DFT results

We ran DFT (r2SCAN) on near-interfacial H_i defect in an a-La₂O₃/a-SiO₂ stack (5.3 Å into the amorphous La2O3 from interface 2, bonded to 1 O at charge +1, bonded to 3 La at charge -1) (remark: one site in one model; not converged with the cell's size; the same calculation in HSE06 missed its lab check) and found that its (+1/-1) charge transition level above the VBM of amorphous La₂O₃ is 2.52 eV.
When an O vacancy near the interface of amorphous La2O3 on amorphous HfO2 (0.5 Å into the amorphous La2O3 from interface 1, at a site bonded to 1 Hf + 3 La) is calculated with TASK (remark: one site in one model; a lower structure may be missing; the same calculation in HSE06 missed its lab check), the (+2/+1) charge transition level above the VBM of amorphous La₂O₃ is 3.05 eV.